cubic cobalt monoxide in Fm-3m, (110) plane strained biaxially by +0.8%
functional: PET-OMat-S (machine-learned potential)
remark: not the ground state
energy relative to the unstrained cell: 1.074 meV/atom
mean in-plane stress, positive in tension: 2.100 GPa

gold, (111) plane strained biaxially by +0.75%
functional: DFT (LDA)
remark: doubtful
energy relative to the unstrained cell: 0.742 meV/atom